{"compound": "SnO2 (tin(IV) oxide)", "space_group": "P-3m1", "system": "ultrathin sheet, 3-layer", "method": "PBEsol+D3", "ionisation energy [eV]": 8.31, "experiment": "SnO2 (P42/mnm): ionisation energy 8.6 eV"}
{"compound": "NpTe (neptunium monotelluride)", "space_group": "Pm-3m", "system": "tellurium-site selenium, 1 out of 16", "method": "DFT-PBEsol", "near-Fermi-level density of states (DOS, window half-width ≈ 0.4 eV) [states/eV per atom]": 2.896, "spin polarization near the Fermi level [%]": 88.84, "total spin moment per cell [μB]": 76.37, "largest single-site spin moment (m_max) [μB]": 4.079}
{"compound": "GeSi13C2", "space_group": "Cm", "method": "MGGAC", "near-Fermi-level density of states (DOS, window half-width ≈ 0.4 eV) [states/eV per atom]": 0.048}
{"compound": "Hg3Zn2Te5", "space_group": "Imm2", "method": "hybrid DFT (HSE06)", "ΔE_f [eV atom⁻¹]": -0.41}
{"compound": "VTiZr2C4", "space_group": "R3m", "system": "(11-20) facet, t_film = 6.3 Å", "method": "hybrid DFT (HSE06)", "near-Fermi-level density of states (DOS, window half-width ≈ 0.2 eV) [states/eV per atom]": 0.333}
{"compound": "Ga2Al3InPAs5", "space_group": "Cm", "method": "DFT-PBEsol", "electron effective mass m* [m0]": 0.07}
{"compound": "AgScBa2O4", "space_group": "P4/mmm", "system": "scandium-site titanium, 1 out of 4", "method": "DFT (r2SCAN)", "unit cell dimension a [angstrom]": 4.094, "lattice parameter c [angstrom]": 8.378, "average distance from the impurity site to the 6 nearest atoms [angstrom]": 1.991, "lattice volume change on a per-atom basis [%]": -2.057}
{"compound": "CaPbMo2O8", "space_group": "I-4", "method": "DFT (r2SCAN)", "v_t (polycrystal) [km s⁻¹]": 2.450, "Debye temperature from elastic wave velocities [K]": 338.4}
{"compound": "CuCo2Ru3", "space_group": "Amm2", "system": "(010) facet, t_film = 7.9 Å", "method": "DFT-PBEsol", "magnetic moment per atom [μB per atom]": 0.59}
{"compound": "NbMo2VS8", "space_group": "Cm", "method": "BEEF-vdW", "near-Fermi-level density of states (DOS, window half-width ≈ 0.4 eV) [states/eV per atom]": 0.549}
{"compound": "Cd8SSe7", "space_group": "P3m1", "system": "cadmium-site zinc (site 7 of 8), 1 out of 24", "method": "PET-OMat-S (machine-learned potential)", "energy of substitution [eV]": -0.15}
{"compound": "LuSeO3Cl", "space_group": "Pnma", "system": "(010) facet, t_film = 6.8 Å", "method": "HISS", "calculated E_g^dir [eV]": 7.044}